According to r²SCAN+rVV10, CoCp2 adsorbed on Ru(0001), with a quarter layer of O in hcp hollows (2×2) (adsorbed without dissociation, 0.99/nm²) has a shortest bond from adsorbate C to surface Ru of 2.23 Å, a shortest bond from adsorbate H to surface Ru of 1.82 Å, a largest change in C-H bond length on adsorption of 0.106 Å, a largest change in Co-C bond length on adsorption of -0.097 Å and a largest change in C-C bond length on adsorption of 0.029 Å.